Computed values

At the LDA (VWN) level, Ir<sub>2</sub>MoSi<sub>2</sub>Zr [Pmc2<sub>1</sub>, No. 26] shows a near-Fermi-level density of states (DOS, window half-width ≈ 0.4 eV) of 0.511 states/eV per atom. According to DFT (PBEsol), Al<sub>6</sub>Co<sub>2</sub>CuNiRh<sub>2</sub> [Pmm2, No. 25] has a near-Fermi-level density of states (DOS, window half-width ≈ 0.4 eV) of 0.362 states/eV per atom. According to DFT (PBEsol), Ru2CoIrSi8 [R3m] (at 6 GPa) has a near-Fermi-level density of states (DOS, window half-width ≈ 0.4 eV) of 0.391 states/eV per atom. At the DFT (PBEsol) level, Mo<sub>2</sub>Si<sub>10</sub>W<sub>3</sub> [Fmmm, No. 69] (+3.6% shear strain between [100] and [001]) shows a near-Fermi-level density of states (DOS, window half-width ≈ 0.4 eV) of 0.134 states/eV per atom, an E<sub>strain</sub> of 8.086 meV per atom and a shearing stress of 5.460 GPa. According to DFT (PBEsol), CrN<sub>2</sub>Ti [P3m1, No. 156] has a near-Fermi-level density of states (DOS, window half-width ≈ 0.4 eV) of 0.528 states/eV per atom, a spin polarization near E<sub>F</sub> of 21.49 %, a largest on-site spin moment of 2.208 μ_B and a total energy with respect to the P-3m1-ordered phase of -15.96 meV per atom. According to AM05, C<sub>2</sub>SiTa [P3m1, No. 156] (remark: doubtful) has a near-Fermi-level density of states (DOS, window half-width ≈ 0.4 eV) of 0.184 states/eV per atom. At the optB88-vdW level, HfSe<sub>10</sub>Ti<sub>4</sub> [P-3m1, No. 164] shows a near-Fermi-level density of states (DOS, window half-width ≈ 0.4 eV) of 0.273 states/eV per atom. According to GFN1-xTB (tight binding), Pt<sub>4</sub>S<sub>10</sub>Ta [C2/m, No. 12] (-2% biaxial strain in the (100) plane) has a near-Fermi-level density of states (DOS, window half-width ≈ 0.4 eV) of 0.269 states/eV per atom. At the DFT (PBE) level, FeNi<sub>2</sub> [Cmcm, No. 63] shows a near-Fermi-level density of states (DOS, window half-width ≈ 0.4 eV) of 0.923 states/eV per atom, a spin polarization near E<sub>F</sub> of -58.32 %, a largest on-site spin moment of 2.736 μ_B and a total energy with respect to the I4/mmm-ordered phase of -13.27 meV per atom. At the DFT (PBE) level, PdPtSi<sub>2</sub> [P2<sub>1</sub>/m, No. 11] shows a near-Fermi-level density of states (DOS, window half-width ≈ 0.4 eV) of 0.259 states/eV per atom. At the GFN1-xTB (tight binding) level, HfO<sub>5</sub>Ti<sub>2</sub> [Cm, No. 8] (+2.4% biaxial strain in the (001) plane, other dimensions held) shows a near-Fermi-level density of states (DOS, window half-width ≈ 0.4 eV) of 0.978 states/eV per atom, an E<sub>strain</sub> of 11.67 meV per atom and a mean in-plane stress σ<sub>∥</sub> (positive = tensile) of 5.935 GPa. At the DFT (PBEsol) level, VMo2N3 [P-6m2] shows a near-Fermi-level density of states (DOS, window half-width ≈ 0.4 eV) of 0.489 states/eV per atom. According to WC, Pb3VN3 [Cmcm] has a near-Fermi-level density of states (DOS, window half-width ≈ 0.4 eV) of 0.320 states/eV per atom. According to r2SCAN meta-GGA, Sr3Mn2O7 [I4/mmm] (remark: doubtful) has a near-Fermi-level density of states (DOS, window half-width ≈ 0.4 eV) of 0.062 states/eV per atom and a spin polarization near E<sub>F</sub> of 14.93 %. According to optB88-vdW, ReMo3S8 [#187] (+2.4% biaxial strain in the (0001) plane, other dimensions held) has a near-Fermi-level density of states (DOS, window half-width ≈ 0.4 eV) of 0.279 states/eV per atom. According to DFT (PBE), CrP [I4/mmm, No. 139] has a near-Fermi-level density of states (DOS, window half-width ≈ 0.4 eV) of 0.596 states/eV per atom and a largest on-site spin moment of 2.126 μ_B.